DFT results

Formula	Case	Functional	Remark	Result
the reaction Ir(hfac)(CO)2* → Ir(CF3C(O)CC(CF3)O)(CO)2* + H* on Ir(211) precovered with 7.7 NH per nm²	1.82 nm² cell, hfac: hexafluoroacetylacetonate	harmonic transition-state theory on r2SCAN+rVV10//rev-vdW-DF2	the same calculation in rev-vdW-DF2 missed its lab check on clean surfaces' barriers; an adsorbed state may be short-lived; it may split as it lands; the barrier may be far too high, as the path may not begin at the reactant's lowest pose; may be too fast, as any rise to the separated fragments isn't counted	log10 k_fwd (s⁻¹) at 200 °C 0.1; log10 k_fwd (s⁻¹) at 300 °C 2.2; log10 k_fwd (s⁻¹) at 400 °C 3.7
cassiterite (tin dioxide)	defect pair of a gallium substitutional on tin and a fluorine substitutional on oxygen, most stable configuration of each charge state	DD-r2SCAN	not checked against measurements	minimum principal component of the elastic dipole tensor for q = 0 (positive = expansive) -10.1 eV; second-largest principal component of the elastic dipole tensor for charge state 0 (positive if the defect expands the lattice) -7.2 eV; elastic dipole tensor, max. principal value (q = 0, > 0 for expansion) -0.2 eV
one Ir atom replacing one Si atom 1.9 Å under the Si-terminated (10-12) face of NbSi₂	-	BEEF-vdW on rescaled rev-vdW-DF2 geometries	the same calculation in rev-vdW-DF2 missed its lab check on pure metals	E_f(Ir_Si) with respect to solid Ir and Si 0.88 eV; segregation energy relative to the equivalent site 4.1 Å below the surface (negative if this site is favored) -0.58 eV
3C-silicon carbide	tungsten substitutional on silicon, spin state with total moment 0 μB for defect charge +2 and 1 μB for defect charge +1	HISS	such values missed their lab check	vertical emission energy for radiative electron capture at charge state +2 1.15 eV; E_abs for electron photoemission to the conduction band from q = +1 (vertical) 1.88 eV; vertical emission energy for radiative capture of a hole by the defect in charge state +1 0.87 eV; vertical hole photoionization energy of the defect in charge state +2 1.61 eV